Calculated properties

* second transition state for hydrolysis of the Si–N bond in the SiCN cluster model Si(NH₂)₃-N(CH₃)SiH₃ in water, 3 further explicit waters, in pure water, associative path; at this point: H transfer: B3LYP-D4/C-PCM magnitude of the imaginary wavenumber 1009 cm-1
* the transition state of the gas-phase oxidative addition RhH(PF3)3 + SiH2Cl2 → RhH(SiH2Cl)Cl(PF3)3, singlet path: ωB97X-D3(BJ) magnitude of the imaginary wavenumber 150 cm-1, Hirshfeld charge of the first reactant fragment 0.10 e
* transition state of the gas-phase protolysis InCp + CH3SH → In(CH3S) + CpH, on the S = 0 spin surface: ωB97X-D3(BJ) magnitude of the imaginary wavenumber 1039 cm-1, Hirshfeld charge of the first reactant fragment 0.00 e
* first-order saddle point on the gas-phase protolysis pathway from SiF(OCH₃)₃ + CH₃OH to Si(OCH₃)₄ + HF, on the S = 0 spin surface: ωB97X-D3(BJ) magnitude of the imaginary wavenumber 464 cm-1, Hirshfeld charge of the first reactant fragment -0.21 e
* activated complex through which NbI₅ and BCl₃ exchange ligands in the gas phase to form NbClI₄ and BCl₂I, step 1 of the 2-step path with 2S+1 = 1: ωB97X-D3(BJ) magnitude of the imaginary wavenumber 99 cm-1, Hirshfeld charge of the first reactant fragment 0.08 e
* first-order saddle point on the gas-phase protolysis pathway from BCl₂OH + H₂O to BCl(OH)₂ + HCl, on the S = 0 spin surface: ωB97X-D3(BJ) magnitude of the imaginary wavenumber 853 cm-1, Hirshfeld charge of the first reactant fragment -0.21 e
* the transition state of the gas-phase protolysis WCl6 + CH3C(O)OH → W(CH3C(O)O)Cl5 + HCl, singlet path: ωB97X-D3(BJ) magnitude of the imaginary wavenumber 164 cm-1, Hirshfeld charge of the first reactant fragment -0.06 e
* TS(Co(CH₂CHCH₂)(CO)₃ + SiHCl₃ → Co(SiCl₃)(CO)₃ + CH₃CHCH₂, gas-phase silylation), on the S = 0 spin surface: ωB97X-D3(BJ) magnitude of the imaginary wavenumber 707 cm-1, bond length d_Co–H of the additional bond between the two reacting species 1.45 Å, Mayer bond order of the extra cobalt–hydrogen bond connecting the two reactant fragments 0.60, Hirshfeld charge of the first reactant fragment 0.10 e
* first-order saddle point on the gas-phase protolysis pathway from Ta(OH)₂I₃ + H₂O to Ta(OH)₃I₂ + HI, step 2 of the 2-step path with 2S+1 = 1: ωB97X-D3(BJ) magnitude of the imaginary wavenumber 614 cm-1, Hirshfeld charge of the first reactant fragment -0.03 e
* 3rd TS of Ti-O scission in TiO₂ wet etching (etchant H₃PO₄, water solvent, cluster model TiF₃-OTi(OH)₃), 3 further explicit waters, etchant at 1 mol/L, a path on which the metal first binds the new group; at this point: Ti-O breaks: B3LYP-D4/C-PCM magnitude of the imaginary wavenumber 57 cm-1
* the transition state in the aqueous cleavage of the Zr-O bond of ZrF3-OZr(OH)3 (a cluster model of ZrO2) by OH⁻, 3 further explicit waters, etchant at 1 mol/L, hydrolysis; at this point: Zr-O breaks: B3LYP-D4/C-PCM magnitude of the imaginary wavenumber 70 cm-1
* first-order saddle point on the gas-phase protolysis pathway from SiCl(CH₃)₃ + PH₃ to CH₃Si(CH₃)₂PH₂ + HCl, step 2 of the 2-step path with 2S+1 = 1: ωB97X-D3(BJ) magnitude of the imaginary wavenumber 634 cm-1, bond length d_Cl–P of the additional bond between the two reacting species 2.97 Å, Mayer bond order of the extra chlorine–phosphorus bond connecting the two reactant fragments 0.19, Hirshfeld charge of the first reactant fragment -0.31 e
* the transition state of the gas-phase protolysis SiClF(CH3)2 + HF → SiClF2CH3 + CH4, singlet path: ωB97X-D3(BJ) magnitude of the imaginary wavenumber 935 cm-1, bond length d_Si–H of the additional bond between the two reacting species 1.80 Å, Mayer bond order of the extra silicon–hydrogen bond connecting the two reactant fragments 0.15, Hirshfeld charge of the first reactant fragment 0.08 e
* the transition state of the gas-phase abstraction Rh(acac)(cod) + CH3 → Rh(CH3C(O)CHC(CH2)O)(cod) + CH4, doublet path; acac: acetylacetonate, cod: 1,5-cyclooctadiene: ωB97X-D3(BJ) magnitude of the imaginary wavenumber 1657 cm-1, Hirshfeld charge of the first reactant fragment -0.02 e, sum of atomic spin populations over the first reactant 0.46
* first-order saddle point on the gas-phase protolysis pathway from GeCl₄ + CH₃CH(CH₃)OH to GeCl₃OCH(CH₃)₂ + HCl, on the S = 0 spin surface: ωB97X-D3(BJ) magnitude of the imaginary wavenumber 312 cm-1, Hirshfeld charge of the first reactant fragment -0.20 e
* the transition state of the gas-phase abstraction SiH(N(CH3)2)3 + NH2 → SiH(N(CH2)(CH3))(N(CH3)2)2 + NH3, doublet path: ωB97X-D3(BJ) magnitude of the imaginary wavenumber 1059 cm-1, Hirshfeld charge of the first reactant fragment 0.10 e, sum of atomic spin populations over the first reactant 0.40